{"formula": "Ge4Se3S", "sg": "P-1", "case": "Al on Ge's site, an ordered alloy, on the 2i site with 1 S + 2 Se neighbours at a mean 2.53 Å, with the pure elements as reservoirs", "xc": "hybrid DFT (HSE06)", "remark": "not checked against measurements", "formation energy with Fermi level in mid gap [eV]": -0.38, "most stable charge with Fermi level in mid gap [e]": -1, "formation energy with Fermi level at valence band top (charge +1) [eV]": -1.04, "formation energy with Fermi level at valence band top (charge 0) [eV]": -0.36, "formation energy with Fermi level at valence band top (charge -1) [eV]": 0.35}